compound  symmetry  case  theory  remark  result
free pair of neutral magnesium and lutetium atoms  -  lowest state found, E(AB) − E(A) − E(B)  scalar-relativistic CCSD(T)  not checked against measurements  interaction energy (0.6 Å apart) 670.9 eV; interaction energy (0.7 Å apart) 387.7 eV; interaction energy (0.8 Å apart) 239.2 eV; interaction energy (0.9 Å apart) 156.4 eV; interaction energy (1 Å apart) 105.4 eV; interaction energy (1.1 Å apart) 71.92 eV
the gas-phase dissociative ionization e⁻ + Ir(NMe2)2 → Ir(NMe2)⁺ + NMe2 + 2 e⁻  -  -  PBE0-D3(BJ)//ωB97X-D3(BJ)  not checked against measurements; a ground state's spin is unsure  thermochemical threshold energy at 0 K 10.61 eV
the reaction Al(CH3)2Cl2* + CoCl* → Al(CH3)Cl2* + Co(CH3)Cl* on Al/Co-terminated CoAl(110)  -  -  RPBE//rev-vdW-DF2  a bond is so stretched that an adsorbate may be little more than its pieces; a pose with a barely broken bond is lower; the program warned about an electronic state; further bonds break past the saddle  activation barrier from the separately adsorbed reactants 1.02 eV
aluminum  Fm-3m  coherent twin boundary on (111), εxx = εyy = +2%, with x and y in the plane  LDA on r2SCAN geometries  not checked against measurements  fault energy 62.8 mJ/m²